DFT results

[r2SCAN+rVV10] C18H14N2O2 (#2): electron density of states mass = 6.8 m_e, effective density of conduction states at 300 K = 4.4e+20 per cm³, distance to the next conduction band = 0.00 eV, hole mass = 10 m_e, hole density of states mass = 6.5 m_e, effective density of valence states at 300 K = 4.2e+20 per cm³